Calculations on Cs2Ge3Br8 (space group No. 12) with r2SCAN+rVV10 yield a mean electron mass of 0.66 m_e.
Calculations on RbPbI3 (rubidium lead iodide) (space group No. 62) with r2SCAN+rVV10 yield a mean electron mass of 0.54 m_e.
With r2SCAN+rVV10, we obtain for KPuGe2Br8 (space group P-1) a mean electron mass of 23.00 m_e.
Calculations on K4Y3USe8 (space group No. 166) with r2SCAN+rVV10 yield a mean electron mass of 0.52 m_e.
With r2SCAN+U, we obtain for NiFePa2O8 (space group No. 82) a mean electron mass of 17.00 m_e.
With r2SCAN+rVV10, we obtain for Pb(XeF2)3(AsF6)2 (space group No. 12) a mean electron mass of 1.40 m_e.
Calculations on CdSnBr4 (space group No. 12) with r2SCAN+rVV10 yield a mean electron mass of 0.58 m_e.
Calculations on C10H4F4O2 (space group No. 2) with r2SCAN+rVV10 yield a mean electron mass of 1.90 m_e.
With r2SCAN+rVV10, we obtain for SbAsSe3 (space group No. 62) a mean electron mass of 0.18 m_e.
Calculations on LuNbN2 (space group P63/mmc) with r2SCAN meta-GGA yield a mean electron mass of 0.37 m_e.
With r2SCAN meta-GGA, we obtain for LiMgPO4 (space group Pnma) a mean electron mass of 0.52 m_e.
Calculations on Hf2N2Se (space group No. 71) with r2SCAN meta-GGA yield a mean electron mass of 0.52 m_e.